Calculated properties

With r2SCAN, we obtain for neutral V<sub>Rh</sub> in rhombohedral RhTi<sub>3</sub>Hf<sub>2</sub> (space group R-3m, rhombohedral) (24-atom cell) an average outward movement of the atoms coordinating the defect site of -0.448 angstrom and a greatest distance moved by any host atom of 0.533 angstrom.
Calculations on the (0 0 1) surface of tetragonal Ag<sub>8</sub>Rh (space group I4/mmm, tetragonal) (6.1 Å film) with vdW-DF-C09 yield a work function φ of 4.41 eV.
With HSE06, we obtain for Cr substituting for Fe in Li2FeSiO4 (space group Pmn21) (1 in 4) (remark: doubtful: it includes the strain energy of another functional's geometry) a substitutional energy of 0.10 eV.
Calculations on Cu<sub>Ag</sub> (3-fold site) in cubic Ag<sub>4</sub>TeO<sub>4</sub>S (space group P2<sub>1</sub>3, cubic) (1 in 16) with MACE-MPA-0 (machine-learned potential) yield a substitutional energy of 0.19 eV.